Simulation summary

r2SCAN gives Ag4In4Te7Se (P1) an excess enthalpy over a mechanical mixture of P21 AgInTe2 and P21 AgInSe2 of 2.710 meV per atom.